DFT results

Compound  Case  Method  Electron affinity [eV]  lab value
zinc-blende ZnTe  (110) facet, 6.4 Å film  PBEsol  3.8  ZnTe (zincblende, F-43m): electron affinity = 3.53 eV